Simulation summary

the aqueous cleavage of the Si-N bond of SiF3-NHSiH3 (a cluster model of silicon nitride) by NH2O⁻ (3 further explicit waters, etchant at 1 mol/L, associative path) was studied in ωB97M-V/SMD//B3LYP-D4 (remark: this method missed its lab check), where its electronic energy of the adduct (third intermediate) referenced to the infinitely separated reactants equals -109.3 kJ mol⁻¹, its relative electronic energy of the H-transfer transition state TS4 (separated reactants as zero) equals -106.5 kJ mol⁻¹, its electronic energy ΔE of the fourth reaction intermediate (adduct) referenced to infinitely separated reactants equals -130.6 kJ mol⁻¹, its electronic energy of the fifth transition state relative to the separated reactants (H transfer) equals -117.1 kJ/mol, its electronic energy ΔE of intermediate 5 (adduct) with respect to the free reactants equals -168.2 kJ mol⁻¹ and its product complex (PC) electronic energy relative to infinitely separated reactants equals -162.9 kJ mol⁻¹.

Within r2SCAN+rVV10//rev-vdW-DF2, Ru(PF3) on Ru/Si-terminated RuSi(110) (CsCl prototype) (remark: the same calculation in rev-vdW-DF2 missed its lab check) is found to have a ΔEf [Ru(s), HF(g), PH3(g), H2(g) reference] of -1.57 eV.

an isolated pair of neutral C and Hg atoms (lowest electronic state found, relative to the separate atoms) was studied in scalar-relativistic MP2 (remark: not checked against measurements), where its interaction energy ΔE_int at 0.2 Å equals 7569.5 eV, its interaction energy ΔE_int at 0.25 Å equals 4688.0 eV, its interaction energy ΔE_int at 0.3 Å equals 3076.5 eV, its interaction energy ΔE_int at 0.35 Å equals 2079.5 eV, its interaction energy ΔE_int at 0.4 Å equals 1451.8 eV and its interaction energy ΔE_int at 0.45 Å equals 1046.8 eV.

The reaction Mg* + 2 Cl* + HCOOH(g) → Mg vacancy + MgCl(HCOO)(g) + HCl(g) at a top Mg atom (originally bonded to 5 Cl) on (10-14) facet of MgCl2 (1.56 nm² cell) was studied in ωB97M-V//r2SCAN+rVV10 (remark: r2SCAN+rVV10 missed its lab check on which materials etch), where its ΔE_rxn per atom removed (overall reaction) equals 3.18 eV.

Within HSE06 hybrid DFT, monoclinic (P21/c) Hf0.5Zr0.5O2 with La on 12.5% of the cation sites and Ta on 12.5% of the cation sites (stress-free, one quasi-random Hf12Zr12La4Ta4O64 cell) (remark: not checked against measurements) is found to have a mean high-frequency relative permittivity of 4.43.

the gas-phase ligand exchange Ir(acac)(cod) + Si2H6 → IrH(cod) + CH3C(O)CHC(CH3)OSiH2SiH3 (acac: acetylacetonate, cod: 1,5-cyclooctadiene) was studied in PW6B95-D3(BJ)//ωB97X-D3(BJ) (remark: not checked against measurements), where its enthalpy of reaction at 298 K equals 155.6 kJ mol⁻¹.

gaseous VO(OiPr) (name: isopropoxooxovanadium) was studied in CCSD(T)//ωB97X-D3(BJ) (remark: not checked against measurements), where its IE_v equals 8.00 eV, its ionization energy (adiabatic) equals 7.27 eV, its EA (vertical) equals 1.18 eV, its EA_adiab equals 1.37 eV and its vertical detachment energy of the anion equals 1.43 eV.

An H atom (of a hydroxyl; nearest O at 1.006 and 1.58 Å; its O has Ga at 1.82 Å (which has 4 O), In at 2.24 Å (6 O)) at interstitial H (charge -1; as a hydroxyl; nearest metals Ga at 2.4 Å, In at 2.5 Å, In at 2.6 Å, In at 2.8 Å and Ga at 3.0 Å) in reduced-density amorphous InGaZnO4 (ρ = 4.75 g cm⁻³) was studied in LAK on r2SCAN geometries (remark: such values missed their lab check, which had only other elements; a learned potential made the glass; it may ionize in a larger cell; metals trap two of the electrons, and in HSE06 such forms are almost never as stable as charge +1), where its ²H quadrupole coupling constant C_Q equals 0.167 MHz and its electric-field-gradient (EFG) asymmetry η equals 0.06.

Within r2SCAN-D4/SMD//B3LYP-D4, acid hydrolysis of the Sn–O bond in the SnO2 cluster model Sn(OH)3-OSn(OH)3 by aqueous H3O⁺ (3 further explicit waters, etchant at 1 mol/L, hydrolysis) (remark: this method missed its lab check; includes the metal's uptake of water; the metal may hold too few waters; forms with a further bridge, which can be much lower, were left out) is found to have a ΔG of the reactant complex vs. separated reactants (25 °C) of -86.2 kJ mol⁻¹, a Gibbs energy of activation Δ‡G from separated reactants (tin–oxygen bond cleavage, T = 25 °C) of -39.3 kJ mol⁻¹ and a relative Gibbs energy of the post-reaction complex (25 °C, separated reactants as zero) of -73.2 kJ mol⁻¹.

Within r2SCAN ΔSCF on r2SCAN+rVV10 geometries, a surface Al atom (bonded to 4 O, and to F of the adsorbate; 2.4 Å below the adsorbate-free surface's top heavy atom) beside intact adsorbed MoF6 on amorphous Al2O3 with a surface OH density of 7.2 nm⁻² (coverage 0.90 per nm²) (remark: its lab check passed, but had no case like this; one small patch, and a learned potential made the glass; the surface is metastable, as it has a lower form; includes a rearrangement of the slab; its calibration, in a metal, may not carry over; at best metastable, as a reacted form is lower; a bond of the surface opens) is found to have an EB(Al 2p3/2) (adsorbate-free surface E_vac = 0, calibrated to one experimental line) of 80.20 eV.

Within PBEsol on r2SCAN+rVV10 geometries, a T-phase (P4mm) PbTiO3 (001) layer between two grounded Pt (001) contacts (16 cation planes thick, ending in TiO2 below and PbO above, fcc Pt strained to fit the film, abrupt single-domain model, polarized away from the top interface) (remark: the same calculation in HSE06 missed its lab check; a band edge is near the Fermi level in r2SCAN+rVV10, so carriers may spill into the film) is found to have a φBn at the interface where P points from the electrode into the film of 0.98 eV, an n-type Schottky barrier with polarisation pointing towards the interface of -0.05 eV, a hole barrier Φh at the interface with negative bound polarization charge of 0.66 eV and an EF − EV at the interface that the polarisation points towards of 1.70 eV.

Within r2SCAN meta-GGA, an O atom (bonded to 1 In, 1 Ga and 1 Zn; 3.32 Å from the defect) at interstitial H (charge -1; as H on metal; nearest metals Ga at 1.6 Å, Zn at 2.6 Å, Zn at 2.9 Å, Zn at 3.0 Å and Zn at 3.0 Å) in amorphous multicomponent oxide with In, Ga and Zn cations in a mole ratio of 1:1:4 (remark: not checked against measurements; a learned potential made the glass; usually not the lowest form at this charge; without the cell's charged background, about 0.2 eV higher per unit of positive charge; with the core hole its sign may differ) is found to have an initial-state O 1s core-level shift (CLS) from the mean O binding energy in the defect-free film of -0.16 eV and an initial-state O 1s core-level binding energy shift relative to the same atom in the defect-free structure of 0.05 eV.

Methoxo(methyl)bis(methylcyclopentadienyl)hafnium adsorbed on bare TiN(100) (1.16 nm² cell) was studied in r2SCAN+rVV10, where its adsorption-induced change in cell dipole moment, positive with the positive end outward equals 0.57 e Å, its change in work function upon adsorption equals -0.91 eV, its ZPVE contribution to the adsorption energy equals 0.04 eV and its ΔS_ads (harmonic, 250 °C, 1 bar) equals -241 J/(mol K).

The v_C-H_i associate in 4H-silicon carbide (4H polytype, charge 0, spin 1/2, on the quasi-cubic site of C, about Cs symmetry, nucleus: H with 2 Si at 1.56 to 1.75 Å, part of the defect, 1.75 Å from the atom with the most spin) was studied in r2SCAN on HSE06 geometries, where its isotropic component of the ¹H hyperfine tensor equals -67.8 MHz, its ¹H anisotropic hyperfine constant b (A∥ = a + 2b) equals 21.3 MHz and its Voronoi spin population of the atom equals 0.145 electrons.

Within HSE06 hybrid DFT, P on S's site beside a vacancy of S across the layer in free-standing monolayer 2H-WS2 (remark: a lower bound, as the guest's own compounds aren't counted; not checked against measurements) is found to have an E_form (neutral), W-rich, P from black P of 2.33 eV and an E_form (neutral), S-rich, P from black P of 5.07 eV.

Within ωB97X-D3(BJ), gaseous SbH2(iPr)⁻ (doublet, anion of: dihydrido(isopropyl)antimony) (remark: the ion is at best metastable) is found to have a zero-point energy of 2.799 eV.